DFT results

gas-phase reaction Ga(tBu)Cl2 → GaHCl2 + Me2C=CH2 by PBE0-D3(BJ) → magnitude of the imaginary vibrational frequency at the first-order saddle point 904 cm^-1, dTS(C-H), breaking bond 1.661 Å, dTS(Ga-C), breaking bond 2.091 Å, r‡(Ga···H), forming 1.668 Å
gas-phase reaction InEt2(hmds) + NH3 → InEt(NH2)(hmds) + C2H6, hmds: bis(trimethylsilyl)amido by PBE0-D3(BJ) → magnitude of the imaginary vibrational frequency at the first-order saddle point 1540 cm^-1, dTS(N-H), breaking bond 1.318 Å, dTS(In-C), breaking bond 2.478 Å, r‡(C···H), forming 1.428 Å, r‡(In···N), forming 2.204 Å
the gas-phase reaction InH2(iBu) → InH + isobutane by PBE0-D3(BJ) → magnitude of the imaginary vibrational frequency at the first-order saddle point 875 cm^-1, dTS(In-H), breaking bond 1.710 Å, dTS(In-C), breaking bond 2.546 Å, r‡(C···H), forming 2.033 Å
gas-phase reaction MoO2HCl → MoO2 + HCl by PBE0-D3(BJ) → magnitude of the imaginary vibrational frequency at the first-order saddle point 499 cm^-1, dTS(Mo-H), breaking bond 2.482 Å, dTS(Mo-Cl), breaking bond 2.539 Å, r‡(Cl···H), forming 1.320 Å
gas-phase reaction Te(NiPr2)2 → Te(NHiPr)(NiPr2) + propene by PBE0-D3(BJ) → magnitude of the imaginary vibrational frequency at the first-order saddle point 1122 cm^-1, dTS(C-H), breaking bond 1.679 Å, dTS(N-C), breaking bond 1.565 Å, r‡(N···H), forming 1.148 Å
gas-phase reaction Mo(OMe)6 + H2O → Mo(OH)(OMe)5 + MeOH by PBE0-D3(BJ) → magnitude of the imaginary vibrational frequency at the first-order saddle point 635 cm^-1, dTS(O-H), breaking bond 1.166 Å, dTS(Mo-O), breaking bond 2.221 Å, r‡(O···H), forming 1.201 Å, r‡(Mo···O), forming 2.242 Å
the gas-phase reaction Rh(iPr-amd)(cod) + NH3 → Rh(NH2)(cod) + HiPr-amd, cod: 1,5-cyclooctadiene, iPr-amd: N,N'-diisopropylacetamidinato by PBE0-D3(BJ) → magnitude of the imaginary vibrational frequency at the first-order saddle point 1115 cm^-1, dTS(N-H), breaking bond 1.302 Å, dTS(Rh-N), breaking bond 3.048 Å, r‡(N···H), forming 1.263 Å, r‡(Rh···N), forming 2.064 Å
the gas-phase reaction Ru(EtCp)2 + H2 → Ru(EtCp)H + EtCpH by PBE0-D3(BJ) → magnitude of the imaginary vibrational frequency at the first-order saddle point 1404 cm^-1, transition-state H-H bond length (bond being broken) 1.252 Å, dTS(Ru-C), breaking bond 2.976 Å, r‡(C···H), forming 1.298 Å, r‡(Ru···H), forming 1.678 Å
gas-phase reaction SiH3Cl + HF → SiH2FCl + H2 by PBE0-D3(BJ) → magnitude of the imaginary vibrational frequency at the first-order saddle point 1048 cm^-1, dTS(F-H), breaking bond 1.228 Å, dTS(Si-H), breaking bond 1.673 Å, R(H-H) at the transition state, bond formation 0.961 Å, r‡(Si···F), forming 1.912 Å
gas-phase reaction Hf(NMe2)3(NiPr2) → HfH(NMe2)3 + iPrN=CMe2 by PBE0-D3(BJ) → magnitude of the imaginary vibrational frequency at the first-order saddle point 132 cm^-1, dTS(C-H), breaking bond 2.018 Å, dTS(Hf-N), breaking bond 2.425 Å, r‡(Hf···H), forming 1.940 Å
the gas-phase reaction TeI2 + H2O → TeI(OH) + HI by PBE0-D3(BJ) → magnitude of the imaginary vibrational frequency at the first-order saddle point 142 cm^-1, dTS(O-H), breaking bond 1.039 Å, dTS(Te-I), breaking bond 3.526 Å, r‡(I···H), forming 2.131 Å, r‡(Te···O), forming 2.184 Å
the gas-phase reaction Hf(NMe2)4 → HfH(NMe2)3 + MeN=CH2 by PBE0-D3(BJ) → magnitude of the imaginary vibrational frequency at the first-order saddle point 119 cm^-1, dTS(C-H), breaking bond 2.121 Å, dTS(Hf-N), breaking bond 2.465 Å, r‡(Hf···H), forming 1.937 Å
gas-phase reaction In(acac)3 + NH3 → In(NH2)(acac)2 + Hacac, acac: acetylacetonato by ωB97M-V → magnitude of the imaginary vibrational frequency at the first-order saddle point 860 cm^-1, dTS(N-H), breaking bond 1.337 Å, dTS(In-O), breaking bond 3.474 Å, r‡(O···H), forming 1.162 Å, r‡(In···N), forming 2.083 Å
gas-phase reaction GaH2Et → GaH3 + C2H4 by PBE0-D3(BJ) → magnitude of the imaginary vibrational frequency at the first-order saddle point 789 cm^-1, dTS(C-H), breaking bond 1.701 Å, dTS(Ga-C), breaking bond 2.159 Å, r‡(Ga···H), forming 1.658 Å
gas-phase reaction ZnH(NEtMe) → ZnH2 + MeN=CHMe by PBE0-D3(BJ) → magnitude of the imaginary vibrational frequency at the first-order saddle point 719 cm^-1, dTS(C-H), breaking bond 1.637 Å, dTS(Zn-N), breaking bond 2.048 Å, r‡(Zn···H), forming 1.682 Å
the gas-phase reaction ZnH(SH) → Zn + H2S by PBE0-D3(BJ) → magnitude of the imaginary vibrational frequency at the first-order saddle point 893 cm^-1, dTS(Zn-H), breaking bond 1.624 Å, dTS(Zn-S), breaking bond 2.422 Å, r‡(S···H), forming 2.077 Å
gas-phase reaction PCl3 + H2O → PCl2(OH) + HCl by PBE0-D3(BJ) → magnitude of the imaginary vibrational frequency at the first-order saddle point 482 cm^-1, dTS(O-H), breaking bond 1.104 Å, dTS(P-Cl), breaking bond 2.937 Å, r‡(Cl···H), forming 1.637 Å, r‡(P···O), forming 1.967 Å
gas-phase reaction GeH3(SMe) → GeH2 + MeSH by PBE0-D3(BJ) → magnitude of the imaginary vibrational frequency at the first-order saddle point 1002 cm^-1, dTS(Ge-H), breaking bond 1.630 Å, dTS(Ge-S), breaking bond 2.475 Å, r‡(S···H), forming 1.719 Å
gas-phase reaction AlMe2(OiPr) + NH3 → AlMe(NH2)(OiPr) + CH4 by PBE0-D3(BJ) → magnitude of the imaginary vibrational frequency at the first-order saddle point 1415 cm^-1, dTS(N-H), breaking bond 1.334 Å, dTS(Al-C), breaking bond 2.174 Å, r‡(C···H), forming 1.428 Å, r‡(Al···N), forming 1.899 Å
gas-phase reaction Ge(OiPr)4 + H2O → Ge(OH)(OiPr)3 + iPrOH by PBE0-D3(BJ) → magnitude of the imaginary vibrational frequency at the first-order saddle point 867 cm^-1, dTS(O-H), breaking bond 1.284 Å, dTS(Ge-O), breaking bond 1.942 Å, r‡(O···H), forming 1.141 Å, r‡(Ge···O), forming 2.002 Å
gas-phase reaction GeMe4 + H2O → GeMe3(OH) + CH4 by PBE0-D3(BJ) → magnitude of the imaginary vibrational frequency at the first-order saddle point 1266 cm^-1, dTS(O-H), breaking bond 1.166 Å, dTS(Ge-C), breaking bond 2.436 Å, r‡(C···H), forming 1.435 Å, r‡(Ge···O), forming 2.113 Å
the gas-phase reaction InCl2(StBu) → InCl2(SH) + Me2C=CH2 by PBE0-D3(BJ) → magnitude of the imaginary vibrational frequency at the first-order saddle point 703 cm^-1, dTS(C-H), breaking bond 1.165 Å, dTS(S-C), breaking bond 3.057 Å, r‡(S···H), forming 2.158 Å
gas-phase reaction Si(OiPr)4 → Si(OH)(OiPr)3 + propene by PBE0-D3(BJ) → magnitude of the imaginary vibrational frequency at the first-order saddle point 1589 cm^-1, dTS(C-H), breaking bond 1.274 Å, dTS(O-C), breaking bond 2.112 Å, r‡(O···H), forming 1.412 Å
gas-phase reaction Sc(OEt)3 → ScH(OEt)2 + MeCHO by PBE0-D3(BJ) → magnitude of the imaginary vibrational frequency at the first-order saddle point 215 cm^-1, dTS(C-H), breaking bond 2.691 Å, dTS(Sc-O), breaking bond 2.177 Å, r‡(Sc···H), forming 1.886 Å
gas-phase reaction W(NtBu)2(NMe2)2 → W(NtBu)2H(NMe2) + MeN=CH2 by PBE0-D3(BJ) → magnitude of the imaginary vibrational frequency at the first-order saddle point 169 cm^-1, dTS(C-H), breaking bond 1.923 Å, dTS(W-N), breaking bond 2.352 Å, r‡(W···H), forming 1.822 Å
gas-phase reaction PH2(NHMe) → PH + MeNH2 by PBE0-D3(BJ) → magnitude of the imaginary vibrational frequency at the first-order saddle point 1544 cm^-1, dTS(P-H), breaking bond 1.586 Å, dTS(P-N), breaking bond 1.893 Å, r‡(N···H), forming 1.298 Å
gas-phase reaction Ge(OiPr)4 + NH3 → Ge(NH2)(OiPr)3 + iPrOH by PBE0-D3(BJ) → magnitude of the imaginary vibrational frequency at the first-order saddle point 1093 cm^-1, dTS(N-H), breaking bond 1.234 Å, dTS(Ge-O), breaking bond 2.080 Å, r‡(O···H), forming 1.249 Å, r‡(Ge···N), forming 1.948 Å
gas-phase reaction Ga(iPr)3 → GaH(iPr)2 + propene by PBE0-D3(BJ) → magnitude of the imaginary vibrational frequency at the first-order saddle point 779 cm^-1, dTS(C-H), breaking bond 1.675 Å, dTS(Ga-C), breaking bond 2.169 Å, r‡(Ga···H), forming 1.679 Å
gas-phase reaction SiH3(NiPr2) → SiH4 + iPrN=CMe2 by PBE0-D3(BJ) → magnitude of the imaginary vibrational frequency at the first-order saddle point 702 cm^-1, dTS(C-H), breaking bond 1.992 Å, dTS(Si-N), breaking bond 1.858 Å, r‡(Si···H), forming 1.696 Å
gas-phase reaction AlMe2(nBu) → AlHMe2 + C4H8, C4H8: 1-butene by PBE0-D3(BJ) → magnitude of the imaginary vibrational frequency at the first-order saddle point 582 cm^-1, dTS(C-H), breaking bond 1.781 Å, dTS(Al-C), breaking bond 2.136 Å, r‡(Al···H), forming 1.665 Å
gas-phase reaction TaCl5 + H2 → TaHCl4 + HCl by PBE0-D3(BJ) → magnitude of the imaginary vibrational frequency at the first-order saddle point 218 cm^-1, transition-state H-H bond length (bond being broken) 1.170 Å, dTS(Ta-Cl), breaking bond 2.779 Å, r‡(Cl···H), forming 1.421 Å, r‡(Ta···H), forming 1.821 Å
the gas-phase reaction ZrCl3(NEtMe) → ZrHCl3 + MeN=CHMe by PBE0-D3(BJ) → magnitude of the imaginary vibrational frequency at the first-order saddle point 205 cm^-1, dTS(C-H), breaking bond 1.914 Å, dTS(Zr-N), breaking bond 2.286 Å, r‡(Zr···H), forming 1.886 Å